With r²SCAN+rVV10, we obtain for one He atom in Sc2O3 with an amorphous structure (at one cell's bottleneck, in a ring of 4 Sc and 4 O atoms, centred 1.51 Å from the nearest atom of the undisturbed glass, closest contact He to Sc 2.15 Å, at the transition state) (remark: a learned potential made the glass; bonds of the glass change; a lower path may be missing) a highest harmonic frequency of the guest (host atoms fixed) of 600 1/cm and a harmonic vibrational frequency of the guest's 2nd highest mode with the glass atoms frozen of 580 1/cm. Calculations on one H2O molecule in GeS2 with an amorphous structure (at one cell's lowest site, centred 2.41 Å from the nearest atom of the undisturbed glass, closest contact H to S 2.14 Å, at rest) with r²SCAN+rVV10 (remark: a learned potential made the glass; bonds of the glass change) yield a highest harmonic frequency of the guest (host atoms fixed) of 3320 1/cm, a harmonic vibrational frequency of the guest's 2nd highest mode with the glass atoms frozen of 3210 1/cm, a 3rd highest harmonic frequency of the guest (host atoms fixed) of 1580 1/cm, a 4th highest guest harmonic frequency in the frozen-host approximation of 790 1/cm, a 5th highest guest harmonic frequency in the frozen-host approximation of 770 1/cm and a 6th highest guest harmonic frequency in the frozen-host approximation of 490 1/cm. With r²SCAN+rVV10, we obtain for one Ar atom in InGaZnO4 with an amorphous structure (at one cell's lowest site, centred 1.24 Å from the nearest atom of the undisturbed glass, closest contact Ar to O 2.67 Å, at rest) (remark: a learned potential made the glass; bonds of the glass change) a highest harmonic frequency of the guest (host atoms fixed) of 240 1/cm, a harmonic vibrational frequency of the guest's 2nd highest mode with the glass atoms frozen of 210 1/cm and a 3rd highest harmonic frequency of the guest (host atoms fixed) of 130 1/cm. With r²SCAN+rVV10, we obtain for one NH3 molecule in amorphous As2Se3 (at one cell's lowest site, centred 2.97 Å from the nearest atom of the undisturbed glass, closest contact N to As 2.64 Å, at rest) (remark: a learned potential made the glass) a 7th highest guest harmonic frequency in the frozen-host approximation of 460 1/cm, a 8th highest guest harmonic frequency in the frozen-host approximation of 420 1/cm, a 9th highest guest harmonic frequency in the frozen-host approximation of 210 1/cm, a 10th highest guest harmonic frequency in the frozen-host approximation of 180 1/cm and a 11th highest guest harmonic frequency in the frozen-host approximation of 120 1/cm. With r²SCAN+rVV10, we obtain for one triplet O2 molecule in amorphous silicon nitride with excess silicon and 13 at.% incorporated H (SiN:H, simulated as Si52N56H16) (at one cell's lowest site, centred 2.36 Å from the nearest atom of the undisturbed glass, closest contact O to H 2.46 Å, at rest) (remark: the glass is a bond-switching model; the search can miss sites where the gas takes an electron or reacts) a highest harmonic frequency of the guest (host atoms fixed) of 1570 1/cm, a harmonic vibrational frequency of the guest's 2nd highest mode with the glass atoms frozen of 150 1/cm, a 3rd highest harmonic frequency of the guest (host atoms fixed) of 120 1/cm, a 4th highest guest harmonic frequency in the frozen-host approximation of 80 1/cm, a 5th highest guest harmonic frequency in the frozen-host approximation of 60 1/cm and a 6th highest guest harmonic frequency in the frozen-host approximation of 50 1/cm. With r²SCAN+rVV10, we obtain for one Ne atom in Y2Si2O7 with an amorphous structure (at one cell's bottleneck, in a ring of 2 Y, 2 Si and 4 O atoms, centred 1.51 Å from the nearest atom of the undisturbed glass, closest contact Ne to O 2.22 Å, at the transition state) (remark: a learned potential made the glass; bonds of the glass change) a highest harmonic frequency of the guest (host atoms fixed) of 430 1/cm and a harmonic vibrational frequency of the guest's 2nd highest mode with the glass atoms frozen of 260 1/cm. Calculations on one CO2 molecule in BSG (Si30B8O72, B:Si = 4:15) (at one cell's bottleneck, in a ring of 8 Si, 2 B and 10 O atoms, centred 1.78 Å from the nearest atom of the undisturbed glass, closest contact C to O 2.39 Å, at the transition state) with r²SCAN+rVV10 (remark: the glass is a bond-switching model) yield a highest harmonic frequency of the guest (host atoms fixed) of 2410 1/cm, a harmonic vibrational frequency of the guest's 2nd highest mode with the glass atoms frozen of 1350 1/cm, a 3rd highest harmonic frequency of the guest (host atoms fixed) of 630 1/cm, a 4th highest guest harmonic frequency in the frozen-host approximation of 620 1/cm, a 5th highest guest harmonic frequency in the frozen-host approximation of 290 1/cm and a 6th highest guest harmonic frequency in the frozen-host approximation of 250 1/cm. With r²SCAN+rVV10, we obtain for one Xe atom in amorphous SiO2 of ordinary density, built by bond switching (at one cell's lowest site, centred 3.2 Å from the nearest atom of the undisturbed glass, closest contact Xe to O 3.27 Å, at rest) (remark: the glass is a bond-switching model) a highest harmonic frequency of the guest (host atoms fixed) of 70 1/cm, a harmonic vibrational frequency of the guest's 2nd highest mode with the glass atoms frozen of 40 1/cm and a 3rd highest harmonic frequency of the guest (host atoms fixed) of 20 1/cm. With r²SCAN+rVV10, we obtain for one H2O molecule in GeO2 with an amorphous structure (at one cell's lowest site, centred 2.5 Å from the nearest atom of the undisturbed glass, closest contact H to O 2.04 Å, at rest) (remark: a learned potential made the glass) a 7th highest guest harmonic frequency in the frozen-host approximation of 350 1/cm, a 8th highest guest harmonic frequency in the frozen-host approximation of 210 1/cm and a 9th highest guest harmonic frequency in the frozen-host approximation of 160 1/cm. With r²SCAN+rVV10, we obtain for one H2O molecule in Na2Si2O5 with an amorphous structure (at one cell's bottleneck, in a ring of 4 Na, 2 Si and 6 O atoms, centred 0.4 Å from the nearest atom of the undisturbed glass, closest contact H to O 1.60 Å, at the transition state) (remark: a learned potential made the glass; bonds of the glass change; for the intact gas, which may also react with the glass; a lower path may be missing) a highest harmonic frequency of the guest (host atoms fixed) of 3300 1/cm, a harmonic vibrational frequency of the guest's 2nd highest mode with the glass atoms frozen of 3290 1/cm, a 3rd highest harmonic frequency of the guest (host atoms fixed) of 1690 1/cm, a 4th highest guest harmonic frequency in the frozen-host approximation of 860 1/cm, a 5th highest guest harmonic frequency in the frozen-host approximation of 760 1/cm and a 6th highest guest harmonic frequency in the frozen-host approximation of 720 1/cm. With r²SCAN+rVV10, we obtain for one CH4 molecule in a-SiCN:H with 21 at.% H (modeled as Si46N32C26H28) (at one cell's bottleneck, in a ring of 10 Si, 6 C and 4 N atoms, centred 1.82 Å from the nearest atom of the undisturbed glass, closest contact H to H 1.73 Å, at the transition state) (remark: the glass is a bond-switching model; for the intact gas, which may also react with the glass) a highest harmonic frequency of the guest (host atoms fixed) of 3210 1/cm, a harmonic vibrational frequency of the guest's 2nd highest mode with the glass atoms frozen of 3180 1/cm, a 3rd highest harmonic frequency of the guest (host atoms fixed) of 3120 1/cm, a 4th highest guest harmonic frequency in the frozen-host approximation of 3010 1/cm, a 5th highest guest harmonic frequency in the frozen-host approximation of 1560 1/cm and a 6th highest guest harmonic frequency in the frozen-host approximation of 1540 1/cm. Calculations on one Xe atom in fluorosilicate glass (SiOF) with 7% F (modelled as Si36F8O68) (at one cell's bottleneck, in a ring of 10 Si and 10 O atoms, centred 1.55 Å from the nearest atom of the undisturbed glass, closest contact Xe to F 2.80 Å, at the transition state) with r²SCAN+rVV10 (remark: the glass is a bond-switching model) yield a highest harmonic frequency of the guest (host atoms fixed) of 150 1/cm and a harmonic vibrational frequency of the guest's 2nd highest mode with the glass atoms frozen of 90 1/cm. With r²SCAN+rVV10, we obtain for one Ne atom in MgAl2O4 with an amorphous structure (at one cell's lowest site, centred 2.65 Å from the nearest atom of the undisturbed glass, closest contact Ne to O 2.70 Å, at rest) (remark: a learned potential made the glass) a highest harmonic frequency of the guest (host atoms fixed) of 170 1/cm, a harmonic vibrational frequency of the guest's 2nd highest mode with the glass atoms frozen of 120 1/cm and a 3rd highest harmonic frequency of the guest (host atoms fixed) of 100 1/cm. Calculations on one H2 molecule in La2Si2O7 with an amorphous structure (at one cell's bottleneck, in a ring of 2 La, 3 Si and 5 O atoms, centred 0.85 Å from the nearest atom of the undisturbed glass, closest contact H to O 2.03 Å, at the transition state) with r²SCAN+rVV10 (remark: a learned potential made the glass; bonds of the glass change) yield a highest harmonic frequency of the guest (host atoms fixed) of 4130 1/cm, a harmonic vibrational frequency of the guest's 2nd highest mode with the glass atoms frozen of 1000 1/cm, a 3rd highest harmonic frequency of the guest (host atoms fixed) of 870 1/cm, a 4th highest guest harmonic frequency in the frozen-host approximation of 600 1/cm and a 5th highest guest harmonic frequency in the frozen-host approximation of 490 1/cm. With r²SCAN+rVV10, we obtain for one Ne atom in ZnSnO3 with an amorphous structure (at one cell's bottleneck, centred 1.04 Å from the nearest atom of the undisturbed glass, closest contact Ne to Zn 2.11 Å, at the transition state) (remark: a learned potential made the glass; bonds of the glass change; the gas only turns or shifts at the saddle) a highest harmonic frequency of the guest (host atoms fixed) of 290 1/cm and a harmonic vibrational frequency of the guest's 2nd highest mode with the glass atoms frozen of 260 1/cm. Calculations on one N2 molecule in Zr2Al2O7 with an amorphous structure (at one cell's bottleneck, in a ring of 3 Al, 2 Zr and 5 O atoms, centred 1.45 Å from the nearest atom of the undisturbed glass, closest contact N to O 2.20 Å, at the transition state) with r²SCAN+rVV10 (remark: a learned potential made the glass; bonds of the glass change; for the intact gas, which may also react with the glass; a lower path may be missing) yield a highest harmonic frequency of the guest (host atoms fixed) of 2290 1/cm, a harmonic vibrational frequency of the guest's 2nd highest mode with the glass atoms frozen of 500 1/cm, a 3rd highest harmonic frequency of the guest (host atoms fixed) of 390 1/cm, a 4th highest guest harmonic frequency in the frozen-host approximation of 280 1/cm and a 5th highest guest harmonic frequency in the frozen-host approximation of 230 1/cm.